Computed values

formula  space group  case  theory  remark  result
tetragonal LiAgGa₂S₄  I4̄2m  -  DD-PBE0+SOC  -  calculated smallest direct gap 2.826 eV
tetragonal MgCu₂PbTe₄  I4̄2m  -  PET-OMat-S (machine-learned potential)  -  lowest optical phonon at the zone centre (negative if imaginary) 40.73 cm⁻¹
orthorhombic MgFeO₄  Pnc2  -  r2SCAN+SOC  -  largest spin moment on one atom 2.248 μB; largest orbital moment on one atom, in size 0.002 μB
rhombohedral LaCa  R3̄m  -  DFT (PBEsol)  -  formation energy 0.09 eV per atom
Co2FeAl  Fm-3m  -  PBEsol+DMFT  -  largest lasting moment of a d shell in the paramagnet 2.566 μB; largest instantaneous moment of a d shell 2.777 μB
tetragonal Pd₇In  I4/mmm  -  r2SCAN+SOC  -  formation energy -0.26 eV per atom
monoclinic KRbPdO₂  C2/m  -  DFT (LDA)  doubtful: it includes the strain energy of another functional's geometry  formation energy -1.24 eV per atom
cubic ScPdNi₄  F4̄3m  uniaxial [110] strain of -3%  DFT (LDA)  -  density of states within about 0.2 eV of the Fermi level 1.163 states/eV per atom; energy relative to the unstrained cell 9.412 meV/atom; uniaxial stress, positive in tension -8.659 GPa